Ba4ZnIn (space group P4/mmm) | PBEsol | Hill shear modulus: 10.38 GPa | Hill-averaged Young's modulus: 25.43 GPa | stiffness matrix element C11: 32.66 GPa | stiffness matrix element C12: 8.93 GPa | stiffness matrix element C13: 9.94 GPa | stiffness matrix element C33: 19.54 GPa
MoSe2 (space group No. 136) | WC | DOS within ~0.2 eV of EF: 0.660 states/eV per atom